Calculated properties

With ωB97X-D3(BJ), we obtain for the transition state for HfCl4 + Si(OCH3)(OSiH3)3 → Hf(OSi(OSiH3)3)Cl3 + CH3Cl in the gas phase (singlet path; second reactant: a molecular model of a methoxy group; surface modeled: silica) (remark: another of the model's groups binds in the highest saddle, which may lie too low) a length of the Hf-Cl bond being cleaved of 2.55 Å, a MBO of the breaking Hf–Cl bond of 0.61, a length of the C-O bond being cleaved of 2.21 Å, a MBO of the breaking C–O bond of 0.23, a r(Hf–O) for the bond being formed of 2.10 Å and a MBO(Hf···O) for the bond being formed of 0.62.

With ωB97X-D3(BJ), we obtain for the gas-phase reaction HfCpCl3 + HOSiH2OSiH2OH → Hf(OSiH2OSiH2OH)CpCl2 + HCl (second reactant: a molecular model of a pair of neighbouring silanols; surface modeled: silica) a Hf–Cl interatomic distance for the bond that reacts in the first reactant of 2.35 Å, a MBO(Hf–Cl) for the reacting bond in the first reactant of 1.10, a Hirshfeld charge q_Hf in reactant 1 of 0.56 e, a H–O bond length (reacting bond, second reactant) of 0.97 Å and a Mayer bond order of the second reactant's reacting hydrogen–oxygen bond of 0.93.